Simulation summary

[DFT-r2SCAN] LaNi2As2 in No. 139, (101) surface, 7.6-Å-thick slab: DOS within ~0.2 eV of EF = 0.766 states/eV per atom